Calculated properties

At the LDA level, the (100) surface of rutile VO2 [P42/mnm] (4.6 Å film) shows a magnetization M of 0.33 μB per atom. According to PBEsol, a slab model of the (001) surface of Co (approximately 9 Å thick, with Cu on the outermost Co sites) has a magnetization M of 0.95 μB per atom. According to PBEsol, a two-dimensional structure of Cl2CrO2Ti has a magnetization M of 0.67 μB per atom. At the PBE level, B2CoFeNi2(110) surface [Fmm2] (3.6 Å slab) shows a magnetization M of 0.70 μB per atom. At the WC level, Bi2FeO6Sc [R3] shows a magnetization M of 0.50 μB per atom. At the LDA level, rutile-type CrO2 shows a magnetization M of 0.67 μB per atom. Measurements on it find a saturation moment per atom of 0.677 μB (0 K). According to PBE, CoFeMnNi(110) surface [P4mm] (6.1 Å slab) has a magnetization M of 2.19 μB per atom. According to LDA, Heusler MnNi2Sb(110) surface (6.3 Å slab) has a magnetization M of 1.10 μB per atom. At the rSCAN level, Fe9MnN3Ti2 [P-3m1] (remark: doubtful) shows a magnetization M of 1.38 μB per atom. At the LDA level, FeMnNi(11-20) surface [P3m1] (3.6 Å slab) (remark: doubtful) shows a magnetization M of 1.49 μB per atom. At the PBEsol level, GeMn3(111) surface [Pm-3m] (4.1 Å slab) shows a magnetization M of 0.67 μB per atom. At the r²SCAN level, Ba2SnRuO6 [P4/mmm] shows a magnetization M of 0.20 μB per atom. According to LDA, VAg3 [Pm-3m] has a magnetization M of 0.86 μB per atom. At the PBE level, ilmenite NiO3Ti(0001) surface (9.0 Å slab) (remark: not the ground state) shows a magnetization M of 0.40 μB per atom. According to r²SCAN, CoNiPd(11-20) surface [P3m1] (6.6 Å slab) has a magnetization M of 1.05 μB per atom. According to PBE, the (110) surface of CoPtAl2 [P4/mmm] (4.2 Å film) has a magnetization M of 0.14 μB per atom. According to r²SCAN, CoCu3(001) surface [Cmcm] (7.0 Å slab) has a magnetization M of 0.47 μB per atom. According to PBE, Co5FeGa2Ti4 [Amm2] has a magnetization M of 0.17 μB per atom. According to PBEsol, Ga2MnTi(110) surface [Pmmm] (8.8 Å slab) has a magnetization M of 0.53 μB per atom. According to optB88-vdW, Co3NV [P4/mmm] has a magnetization M of 0.47 μB per atom. At the PBE level, Eu2STe [P4/mmm] shows a magnetization M of 3.49 μB per atom. At the PBEsol level, the (100) surface of Tl2FeGeTe4 [I-42m] (8.2 Å film) shows a magnetization M of 0.50 μB per atom. At the LDA level, InVSe4 [P2/m] shows a magnetization M of 0.00 μB per atom. At the PBEsol level, HgMnTe2(11-20) surface [R3m] (4.5 Å slab) (remark: not the ground state) shows a magnetization M of 1.25 μB per atom. At the AM05 level, tapiolite FeO6Ta2(100) surface (4.8 Å slab) shows a magnetization M of 0.44 μB per atom. At the PBE level, BaFe2LaO6 [Fm-3m] shows a magnetization M of 0.64 μB per atom. At the r²SCAN level, Li2MnO8Ta3 [R3m] shows a magnetization M of 0.32 μB per atom. According to r²SCAN, SrMn2P2 [P-3m1] has a magnetization M of 1.01 μB per atom. According to PBEsol, the (110) surface of Fe2PtNi [Pmmm] (4.2 Å film) has a magnetization M of 1.78 μB per atom. According to PBEsol, FeB-type BMn [Pnma] has a magnetization M of 0.87 μB per atom. Measurements on it find a saturation moment per atom of 0.96 μB (extrapolated to 0 K). At the PBEsol level, the (001) surface of CoNi4 [C2/m] (15.7 Å film) shows a magnetization M of 0.86 μB per atom. According to LDA, CoNi2Pd4Pt [R3m] has a magnetization M of 0.53 μB per atom.